First-principles data

Crystal, System, Functional, Remark, "Core-level Mo 3d5/2 binding energy (from the Fermi level, calibrated to one measured line) [eV]", Core-level Mo 3d5/2 binding-energy shift (relative to the substrate's own line) [eV], Initial-state part of the Mo 3d5/2 shift (relative to the substrate's own line) [eV], Final-state (screening) part of the Mo 3d5/2 shift (relative to the substrate's own line) [eV]
(110) surface of molybdenum with a 2×1 superstructure of oxygen in threefold hollows at half-monolayer coverage, "surface Mo atom (bonded to 2 O and 10 Mo, and to Cl of the adsorbate; 1.1 Å below the adsorbate-free surface's top heavy atom; one of 2 alike) beside reacted MoCl5 (split into Cl4Mo (on Mo and O) and Cl (on Mo)), θ = 0.89 nm⁻²", r²SCAN ΔSCF on r²SCAN+rVV10 geometries, "its lab check passed, but had no case like this; other products may be lower", 228.25, 0.35, 0.44, -0.09